| Compound | Space group | Case | Functional | Result |
|---|---|---|---|---|
| Ni4YSi | Cmmm | - | hybrid DFT (HSE06) | density of electronic states g(E) within roughly 0.2 eV on either side of the Fermi level 0.409 states/eV per atom |
| Sn2Ir4Cu3 | P-3m1 | - | hybrid DFT (HSE06) | density of electronic states g(E) within roughly 0.2 eV on either side of the Fermi level 0.414 states/eV per atom |
| Y2Si3Al3 | Pmmm | on the lattice of Y2Ga3Al3 | HSE12s | theoretical energy band gap 0.00 eV |
| CdI2-type GeI2 | P-3m1 | - | r2SCAN+rVV10 | lowest zone-centre optic mode frequency (negative when imaginary) 62.05 cm-1 |
| AlSiTe3 | C2/m | +1% biaxial strain in the (001) plane | r2SCAN+rVV10 | theoretical energy band gap 1.37 eV |
| InCoPtSc | F-43m | - | GAM | density of electronic states g(E) within roughly 0.2 eV on either side of the Fermi level 0.380 states/eV per atom; average band velocity magnitude at E_F 5.105 10⁵ m/s; spin polarization near the Fermi level 30.81 %; G_VRH 67.44 GPa; VRH-averaged elastic modulus E 169.0 GPa; C11 169.1 GPa |
| MgGeP2 | P-4m2 | -1.5% uniaxial strain along [100], other dimensions held | DFT (r2SCAN) | lowest zone-centre optic mode frequency (negative when imaginary) 104.7 cm-1 |
| NiLiPd6Pt4 | I4/mmm | - | BEEF-vdW | volume 15.0 Å3/atom |